compound  system  functional  remark  initial-state O 1s binding energy relative to the average for oxygen in the defect-free film [eV]
low-density non-crystalline InGaZnO4 (mass density 5.53 g/cm³)  O atom (neighbours Ga at 1.84 Å (which has 4 O), Zn at 1.96 Å (4 O), In at 2.16 Å (5 O), Zn at 2.18 Å (5 O)), non-defective cell, melt-quench realization 6  DFT-r2SCAN  not checked against measurements; a learned potential made the glass  0.27